Calculations on a single Ti adatom on Cu(111) with r2SCAN+rVV10 (remark: this method missed its lab check on barriers) yield a hopping diffusion barrier in the easiest direction of 0.009 eV. With r2SCAN with HSE06 band edges, we obtain for the point defect Ti$_{\mathrm{i}}$ in Ta$_{3}$N$_{5}$ in Cmcm (with chemical potentials relative to the elements of -3.09 eV for Ti) (remark: a lower state may be missing; not checked against measurements) a formation energy with Fermi level at valence band top (charge +4) of -5.11 eV, a formation energy with Fermi level at valence band top (charge +3) of -3.60 eV, a formation energy with Fermi level at valence band top (charge +2) of -1.94 eV, a formation energy with Fermi level at valence band top (charge +1) of 0.24 eV, a formation energy with Fermi level at valence band top (charge 0) of 2.42 eV and a formation energy with Fermi level in mid gap of -0.57 eV. Calculations on IrSn4 in I41/acd (r2SCAN structure) with PBEsol + Boltzmann transport with a constant mean free path (remark: not checked against measurements) yield a transverse orbital magnetoresistance Δρ/ρ (averaged over three axes, with field times mean free path at 100 T nm) of 5.7 %, a transverse orbital magnetoresistance Δρ/ρ (averaged over three axes, with field times mean free path at 1000 T nm) of 91 %, a longitudinal orbital magnetoresistance Δρ/ρ (averaged over three axes, with field times mean free path at 100 T nm) of 2.7 % and a longitudinal orbital magnetoresistance Δρ/ρ (averaged over three axes, with field times mean free path at 1000 T nm) of 33 %. Calculations on one Pb atom on a free-standing pristine WSe$_{2}$ monolayer with the trigonal prismatic 1H structure with RPBE on r2SCAN+rVV10 geometries (remark: the same calculation in r2SCAN+rVV10 missed its lab check) yield a binding energy (at its deepest site, against the free atom, positive if bound) of 0.42 eV and an energy relative to the free atom (at the transition state for passing through) of 6.34 eV. With LAK + Boltzmann transport with a constant mean free path, we obtain for Lu$_{5}$Pt$_{3}$ in P6$_{3}$/mcm (r2SCAN structure) (remark: not checked against measurements) a transverse orbital magnetoresistance Δρ/ρ (averaged over three axes, with field times mean free path at 100 T nm) of 2.6 %, a transverse orbital magnetoresistance Δρ/ρ (averaged over three axes, with field times mean free path at 1000 T nm) of 68 %, a longitudinal orbital magnetoresistance Δρ/ρ (averaged over three axes, with field times mean free path at 100 T nm) of 1.2 % and a longitudinal orbital magnetoresistance Δρ/ρ (averaged over three axes, with field times mean free path at 1000 T nm) of 28 %. With PBE0-D3(BJ)//ωB97X-D3(BJ), we obtain for gas-phase GeH$_{3}$⁺ formation via e⁻ + Ta(GeH$_{3}$)Cl$_{4}$ → TaCl$_{4}$ + GeH$_{3}$⁺ + 2e⁻ (remark: not checked against measurements) a thermochemical threshold energy at 0 K of 9.82 eV. Calculations on the reaction Si-O + NH3 → Si-NH2 + H-O of one molecule with one Si-O bond in porous low-k organosilicate glass (SiCOH) with two methyl groups per three Si atoms (simulated as Si$_{27}$C$_{18}$O$_{45}$H$_{54}$) (at one 1.62 Å bond picked as typical, with the attacked Si bonded to 3 O and 1 C, and the leaving O to 2 Si at an angle of 152° to the bond) with rev-vdW-DF2 on r2SCAN+rVV10 geometries (remark: barely checked against measurements; the glass is a bond-switching model; probably about 0.2 eV too low, to judge by coupled cluster on molecules) yield a transition-state energy (relative to the free gas and the empty glass) of 1.52 eV and an activation barrier (from the molecule's lowest state beside the bond) of 1.88 eV. Calculations on an Al atom (bonded to 3 C, and to Si and Co of the surface) of intact adsorbed AlEt3 on CoSi$_{2}$(111) without adsorbates, its outer trilayer consisting of one Co plane between two Si planes (coverage 0.91 per nm²) with PBEsol ΔSCF on r2SCAN+rVV10 geometries (remark: its lab check passed, but had no case like this; its calibration, in a metal, may not carry over; at best metastable, as a reacted form is lower) yield a core-level Al 2p3/2 binding energy (from the Fermi level, calibrated to one measured line) of 72.51 eV. Calculations on the N$_{\mathrm{i}}$–N$_{\mathrm{i}}$ pair in GaN (charge +2, Cs symmetry, local vibrational mode: the 5th highest of 8 found about its light atoms, in a phonon gap) with r2SCAN (remark: its lab check passed, but had no case like this; the defect has a further local mode, which wasn't calculated) yield a harmonic wavenumber of 497 cm-1 and a harmonic wavenumber (¹⁵N in place of ¹⁴N at both of the defect's N) of 495 cm-1. Calculations on a single Mg impurity atom in fluorosilicate glass (FSG) (SiOF) with 7% F (charge +2, mean over cells) with r2SCAN (remark: the glass is a bond-switching model) yield a Bader charge of Mg (at the transition state of migration) of 1.80 e, a net spin moment (at the transition state of migration) of 0 μB, a distance from Mg to its nearest atom (at the transition state of migration) of 1.98 Å and a strain energy of the glass (at the transition state of migration) of 2.43 eV. Calculations on the reaction HfCp(NMe2)3 → Hf(C5H5)(NMe2)2* + NMe2* (HfCp(NMe2)3 = (cyclopentadienyl)tris(dimethylamido)hafnium) on amorphous MoO3 with 4.1 OH per nm² (a model of molybdenum's native oxide) (1.46 nm² cell) with optB88-vdW//r2SCAN+rVV10 (remark: r2SCAN+rVV10 missed its lab check on barriers; a lower path may exist; one patch of a glass that a learned potential made; the path was followed in a higher electronic state) yield a transition-state energy (relative to the separated reactants) of -0.90 eV. Calculations on thermal ALD of CuAl2 on Al-terminated θ-CuAl2(001) from [Cu(Me-amd)]2, then Al(CH3)3, then H2 (doses: 10 Pa for 2 s then 100 Pa for 10 s then 100 Pa for 10 s, with 5 s purges, Me-amd: N,N'-dimethylacetamidinate) with a mean-field microkinetic model on r2SCAN+rVV10//rev-vdW-DF2 (worse than guessing on published processes) (remark: this model missed its lab check; growth from the precursor alone may be false; the precursor already loosens a ligand as it lands; the model has no sink for the precursor's carbon, so any that stays limits growth; saturation is unsure, as dense layers rebuild the surface; no growth of CuAl2, with solid AlN favoured; that may be false, as this functional puts deposition too far uphill; not yet steady) yield a net Al growth per cycle (200 °C) of 0.019 atoms/nm² and a net Cu growth per cycle (200 °C) of 0.041 atoms/nm².